RbYTe2 (#194), neutral missing Te atom; r²SCAN+rVV10; change in total supercell magnetisation on introducing a vacancy: 0.00 μ_B
FeNi8 (I4/mmm), (110) surface; r²SCAN; work function φ: 4.78 eV
CsAsTeO6 (Imma), (112) surface; r²SCAN (remark: may be polar); E_surf: 0.87 J/m²
Li2HgGeSe4 (I-42m); r²SCAN+rVV10; net magnetic moment μ: 0.00 μB per atom
Tb2AuSb4 (#115); r²SCAN+rVV10 (remark: 4f moments left out); net magnetic moment μ: 0.00 μB per atom
La3Nb8O24 (#25); r²SCAN; net magnetic moment μ: 0.00 μB per atom
SrAg2SnS4 (#23); r²SCAN+rVV10; compression modulus: 47 GPa
Ti4CN3 (#221), Sr in dilute solid solution; r²SCAN; strontium heat of solution: 2.51 eV; solution enthalpy ΔH_sol of Sr at the solid solubility limit: 3.26 eV; ΔV_rel(Sr): 13.0 Å³